Formula	Symmetry	Case	Functional	Remark	Result
single Al atom on free-standing ML 1H-NbS$_{2}$ with one empty S column	-	-	RPBE on rev-vdW-DF2 geometries	not checked against measurements	trans-sheet penetration energy barrier measured from the as-landed position 1.57 eV
bare Ru(0001)	-	tricarbonyl(trimethylenemethane)ruthenium adsorbed on a full inhibitor layer of bis(dimethylamino)dimethylsilane (bound by SiMe2(NMe2)2 → SiC6H17N2* + ½ H2; 1.9 per nm²), 1.57 nm² cell	r2SCAN+rVV10	-	nearest-neighbour distance from the molecule's O to inhibitor H 2.48 angstrom; h(Ru) of the precursor above the uppermost heavy atom of the unperturbed layer 1.5 angstrom; net molecular charge in the adsorbed state (Bader partitioning) -0.04 e
reaction Mo(C6H6)(CO)3* → Mo(cyclo[CCHCHCHCHCH])(CO)3* + H* on Mo(110) precovered with 11.4 O per nm²	-	1.75 nm² cell	rev-vdW-DF2	this method missed its lab check on clean surfaces' barriers; the layer has a lower arrangement that the search missed; the layer rearranges into a higher form than its reference, and a lower one may exist; the clean surface's cell may differ in width; it binds differently on the clean surface	coverage-induced shift of the transition-state energy from its clean-surface value, both relative to the gas phase 4.06 eV
amorphous In-Ga-Zn oxide (In:Ga:Zn = 1:3:6)	-	O atom (bonded to 1 In and 3 Zn; to 4 Zn without the defect; 3.83 Å from the defect) at an O vacancy holding two H (charge +2; as one H on metal and a hydroxyl; the missing O was bonded to 1 Ga and 3 Zn; nearest metals Ga at 1.8 Å, Zn at 2.1 Å, Zn at 2.3 Å, Zn at 2.8 Å and Zn at 3.3 Å)	HSE06 on r2SCAN geometries	such values missed their lab check; a learned potential made the glass; the structure isn't a minimum in HSE06; the sign means little, as η is near 1	¹⁷O quadrupolar coupling constant C_Q 2.18 MHz
La-doped polar orthorhombic Hf$_{0.5}$Zr$_{0.5}$O$_{2}$ (Pca2₁) with La on 6.25% of cation sites and charge-compensating vacancies on 1.56% of O sites	-	clamped to the polar phase's (111) plane at +2% biaxial strain, in its own lowest orientation, one quasi-random Hf15Zr15La2O63 cell	r2SCAN meta-GGA	not checked against measurements	energy relative to the polar o-phase (Pca2_1) film 0.0 meV per formula unit
wurtzite AlN with Zn on 8.33% of the cation sites and Zr on 8.33% of the cation sites	-	stress-free, one quasi-random Al40Zn4Zr4N48 cell	r2SCAN+rVV10	not checked against measurements	a lattice parameter 3.165 angstrom; cell parameter c 5.012 angstrom
TiN	Fm-3m	in tension along [210], other stresses relaxed	r2SCAN meta-GGA	past the first instability in r2SCAN	volume strain ε$_{V}$ in tension at ε = 12.5% 7.3 %; volume strain ε$_{V}$ in tension at ε = 15% 8.8 %; volume strain ε$_{V}$ in tension at ε = 17.5% 10.3 %; volume strain ε$_{V}$ in tension at ε = 20% 11.9 %
elementary step CH$_{3}$CCH* → CH$_{3}$CC* + H* on β-Mo$_{2}$N(001) (Mo/N termination)	-	-	RPBE//rev-vdW-DF2	not checked against measurements	ΔE$_{rxn}$ (species adsorbed separately) -0.18 eV
Au/Au(111), single adatom at an A-type step	-	-	RPBE	the same calculation in r2SCAN+rVV10 missed its lab check on metal adatoms	E$_{ad}$ at the lower side of the step edge (isolated-atom reference, negative = stable) -2.364 eV
Al_i in amorphous Y$_{2}$Si$_{2}$O$_{7}$	-	charge +1, mean over cells	r2SCAN+rVV10 on r2SCAN geometries	not checked against measurements; a learned potential made the glass; a lower path may be missing; charge or spin leaves the guest in some cells; an electronic state is unsure	activation barrier for moving 10 Å from the ground-state site 4.26 eV
amorphous HfO2 with 6.7 OH per nm²	-	reaction Ru(tmm)(CO)3 → Ru(tmm)(CO)2* + CO (Ru(tmm)(CO)3 = tricarbonyl(trimethylenemethane)ruthenium) at a full inhibitor layer of (dimethylamino)trimethylsilane (bound by SiMe3(NMe2) + H* → SiC3H9* + C2H7N; 2.5 per nm²), less one molecule per cell,, 1.19 nm² cell	rev-vdW-DF2//r2SCAN+rVV10	not checked against measurements; one patch of a glass that a learned potential made	reaction energy before product desorption, relative to the separated reactants 0.77 eV; ΔE$_{rxn}$ (separated reactants → separated products) 1.00 eV
H$_{2}$(ads) → 2 H(ads) on Ir(111) covered with 1.9 CH$_{2}$CHCH$_{2}$ nm⁻²	-	1.03 nm² cell	harmonic transition-state theory on rev-vdW-DF2	this method missed its lab check on clean surfaces' barriers; the saddle is mainly another motion than the bond's breaking	log10 of the rate constant of the forward reaction in s⁻¹ at 200 °C 10.4; log10 of the rate constant of the forward reaction in s⁻¹ at 300 °C 10.7; log10 of the rate constant of the forward reaction in s⁻¹ at 400 °C 10.8; log10 of the reverse reaction rate per site in s⁻¹ at unit coverages and 300 °C 5.6; log10(reaction probability per collision from the gas) at 300 °C, site blocking by the layer ignored -1.7